First-principles data

crystal & symmetry & system & method & remark & result \\
\hline
strontium copper oxide (Sr2CuO3) & Immm & uniaxial [010] strain of +0.75% & r²SCAN & - & first-shell Cu bond distance (max.) 1.981 angstrom; average strain perpendicular to the loading direction -0.192 % \\
In2Cu2S3Se & C2 & -0.5% isotropic strain within the (001) plane & GGA-PBEsol & - & first-shell Cu bond distance (max.) 2.427 angstrom; out-of-plane strain normal to (001) 0.582 % \\
Hf4CoCu intermetallic & C2/m & uniaxial [010] strain of -0.75% & GGA-PBE & - & first-shell Cu bond distance (max.) 3.194 angstrom; average strain perpendicular to the loading direction 0.243 % \\
scandium copper indium oxide (ScCu3In2O6) & C2/m & -1.2% isotropic strain within the (001) plane & GGA-PBEsol & - & first-shell Cu bond distance (max.) 1.829 angstrom; out-of-plane strain normal to (001) 0.774 % \\
příbramite (CuSbSe2) & - & -1% isotropic strain within the (010) plane & GGA-PBE & - & first-shell Cu bond distance (max.) 2.442 angstrom; out-of-plane strain normal to (010) 0.701 % \\
barium copper fluoride (BaCuF4) & Cmc2_1 & uniaxial [100] strain of +2% & GGA-PBEsol & - & first-shell Cu bond distance (max.) 2.231 angstrom \\
Ni2Cu3 & C2/m & -1% biaxial strain in the (001) plane & GGA-PBE & - & first-shell Cu bond distance (max.) 2.575 angstrom; out-of-plane strain normal to (001) 1.082 % \\
Au5Cu3Sn8 & C2/m & -1.5% biaxial strain in the (001) plane & r²SCAN & - & first-shell Cu bond distance (max.) 2.843 angstrom; out-of-plane strain normal to (001) 1.791 % \\
CoAu2Cu3 intermetallic & P2/m & +1% isotropic strain within the (001) plane & GGA-PBE & - & first-shell Cu bond distance (max.) 2.753 angstrom; out-of-plane strain normal to (001) -0.778 % \\
copper iron tin sulfide (Cu2FeSnS4) & Fmm2 & +1.5% isotropic strain within the (100) plane & DFT-LDA & - & first-shell Cu bond distance (max.) 2.263 angstrom; out-of-plane strain normal to (100) -1.458 % \\
Au2Cu2In3Sn intermetallic & Pmm2 & -0.5% isotropic strain within the (001) plane & GGA-PBE & - & first-shell Cu bond distance (max.) 2.875 angstrom; out-of-plane strain normal to (001) 0.465 % \\
InCu7O4 & C2/m & +2.25% biaxial strain in the (001) plane & GGA-PBEsol & - & first-shell Cu bond distance (max.) 1.849 angstrom; out-of-plane strain normal to (001) -3.622 % \\
Fe2CuNi5 & Pmmm & +1% biaxial strain in the (001) plane & GGA-PBE & - & first-shell Cu bond distance (max.) 2.560 angstrom; out-of-plane strain normal to (001) -1.200 % \\
vesignieite (BaH2Cu3V2O10) & C2/m & -1% isotropic strain within the (010) plane & GGA-PBEsol & - & first-shell Cu bond distance (max.) 1.970 angstrom; out-of-plane strain normal to (010) 1.325 % \\
PtAgCuAl intermetallic & Pmmm & - & r²SCAN & - & first-shell Cu bond distance (max.) 2.845 angstrom \\
Ru3Cu4Al3 & Pm & at 10 GPa & r²SCAN & doubtful & first-shell Cu bond distance (max.) 2.990 angstrom \\
CuGaW2O8 & P2 & +1.5% biaxial strain in the (100) plane & GGA-PBEsol & - & first-shell Cu bond distance (max.) 2.199 angstrom; out-of-plane strain normal to (100) -1.488 % \\
AgCuPdSn intermetallic & Pm & +2.4% isotropic strain within the (100) plane & r²SCAN & - & first-shell Cu bond distance (max.) 3.128 angstrom; out-of-plane strain normal to (100) -3.073 % \\
Pt2CuAl5 & Pm & +1.5% biaxial strain in the (010) plane & r²SCAN & - & first-shell Cu bond distance (max.) 2.935 angstrom; out-of-plane strain normal to (010) -2.783 % \\
GaCuAsBr & I2_12_12_1 & uniaxial [100] strain of -1.5% & GGA-PBE & doubtful & first-shell Cu bond distance (max.) 2.640 angstrom \\
Ag2CuSn intermetallic & Pmn2_1 & pressure: 12 GPa & GGA-PBEsol & - & first-shell Cu bond distance (max.) 2.839 angstrom; relative volume change -8.361 % \\
RhCu & Cmmm & at 6 GPa & r²SCAN & - & first-shell Cu bond distance (max.) 2.672 angstrom; relative volume change -2.689 % \\
Cu2SiP2 & Pmmm & pressure: 10 GPa & r²SCAN & - & first-shell Cu bond distance (max.) 2.567 angstrom; relative volume change -8.198 % \\
Ni3Cu3Sn2 intermetallic & Pm & uniaxial [100] strain of -3% & GGA-PBE & - & first-shell Cu bond distance (max.) 2.863 angstrom; average strain perpendicular to the loading direction 1.301 % \\